{"formula": "rhombohedral Th₄P₃S", "sg": "R3̄m, No. 166", "xc": "r²SCAN", "calculated E_gap with SO coupling [eV]": 0.00}
{"formula": "tetragonal YHf₂Ru₃", "sg": "P4/mmm, No. 123", "xc": "r²SCAN", "calculated E_gap with SO coupling [eV]": 0.00}
{"formula": "monoclinic Y₃CoSn", "sg": "P2₁/m, No. 11", "xc": "r²SCAN", "calculated E_gap with SO coupling [eV]": 0.00}
{"formula": "tetragonal Fe₄PdPt₁₅", "sg": "P4/mmm, No. 123", "xc": "r²SCAN", "calculated E_gap with SO coupling [eV]": 0.00}
{"formula": "rhombohedral Mg₂Zr₂Pt₃", "sg": "R3m, No. 160", "xc": "r²SCAN", "calculated E_gap with SO coupling [eV]": 0.00}
{"formula": "Ag4Sb", "sg": "I4/m", "xc": "r²SCAN", "calculated E_gap with SO coupling [eV]": 0.00}
{"formula": "LaAu2Zn", "sg": "Pnma", "xc": "r²SCAN", "calculated E_gap with SO coupling [eV]": 0.00}
{"formula": "orthorhombic V₄WRu", "sg": "Cmmm, No. 65", "xc": "r²SCAN", "calculated E_gap with SO coupling [eV]": 0.00}
{"formula": "tetragonal Ba₂Ga₅Sn₃", "sg": "P4̄m2, No. 115", "xc": "r²SCAN", "calculated E_gap with SO coupling [eV]": 0.00}
{"formula": "Y9Mg5Pt4", "sg": "P4/mmm", "xc": "r²SCAN", "calculated E_gap with SO coupling [eV]": 0.00}
{"formula": "Ni2RhIr3", "sg": "C2/c", "xc": "r²SCAN", "calculated E_gap with SO coupling [eV]": 0.00}
{"formula": "monoclinic Ta₃As", "sg": "C2/c, No. 15", "xc": "r²SCAN", "calculated E_gap with SO coupling [eV]": 0.00}
{"formula": "orthorhombic Ir₂CoSi", "sg": "Cmcm, No. 63", "xc": "r²SCAN", "calculated E_gap with SO coupling [eV]": 0.00}
{"formula": "hexagonal ScHf₂B₆", "sg": "P6/mmm, No. 191", "xc": "r²SCAN", "calculated E_gap with SO coupling [eV]": 0.00}
{"formula": "Tl6Te3S", "sg": "C2/m", "xc": "HSE06", "calculated E_gap with SO coupling [eV]": 0.00}
{"formula": "rhombohedral La₈P₃OTe₄", "sg": "R3̄m, No. 166", "xc": "r2SCAN+rVV10", "calculated E_gap with SO coupling [eV]": 0.00}
{"formula": "ZrNbPt4", "sg": "C2/m", "xc": "r²SCAN", "calculated E_gap with SO coupling [eV]": 0.00}
{"formula": "orthorhombic Ba₂PtAu₃", "sg": "Pmm2, No. 25", "xc": "r²SCAN", "calculated E_gap with SO coupling [eV]": 0.00}
{"formula": "La4SnBiN", "sg": "Cmcm", "xc": "r2SCAN+rVV10", "calculated E_gap with SO coupling [eV]": 0.00}
{"formula": "La2NiPtP2", "sg": "P-6m2", "xc": "HSE06", "calculated E_gap with SO coupling [eV]": 0.00}
{"formula": "LiPb2PtO6", "sg": "P21/c", "xc": "HSE06", "calculated E_gap with SO coupling [eV]": 0.00}
{"formula": "hexagonal Y₃NiHg₂In₃", "sg": "P6̄2m, No. 189", "xc": "r²SCAN", "calculated E_gap with SO coupling [eV]": 0.00}
{"formula": "tetragonal Y₅In₂Bi", "sg": "I4/mcm, No. 140", "xc": "r²SCAN", "calculated E_gap with SO coupling [eV]": 0.00}
{"formula": "Hf3Te4", "sg": "P63/m", "xc": "HSE06", "calculated E_gap with SO coupling [eV]": 0.00}
{"formula": "tetragonal CaSnS₂F", "sg": "P4/nmm, No. 129", "xc": "HSE06", "calculated E_gap with SO coupling [eV]": 0.00}
{"formula": "rhombohedral Ba₆PtAu₂P", "sg": "R3, No. 146", "xc": "r²SCAN", "calculated E_gap with SO coupling [eV]": 0.00}
{"formula": "Y6As2TeS3", "sg": "C2/m", "xc": "r²SCAN", "calculated E_gap with SO coupling [eV]": 0.00}
{"formula": "monoclinic TaS₃", "sg": "P2₁/m, No. 11", "xc": "HSE06", "calculated E_gap with SO coupling [eV]": 0.00, "experiment": "TaS3 (orthorhombic, C2221): band gap 0.14 eV (Peierls (CDW) gap, low-temperature state below 215 K, resistivity vs temperature)"}
{"formula": "tetragonal Pt₅Cu₄Zn", "sg": "P4/mmm, No. 123", "xc": "r²SCAN", "calculated E_gap with SO coupling [eV]": 0.00}
{"formula": "trigonal Au₄Ga₃Sb₃", "sg": "P3m1, No. 156", "xc": "HSE06", "calculated E_gap with SO coupling [eV]": 0.00}
{"formula": "tetragonal Sr₂Au₄Ga₃Bi", "sg": "P4̄m2, No. 115", "xc": "r²SCAN", "calculated E_gap with SO coupling [eV]": 0.00}
{"formula": "tetragonal Ca₂CoPtN", "sg": "P4/mmm, No. 123", "xc": "r²SCAN", "calculated E_gap with SO coupling [eV]": 0.00}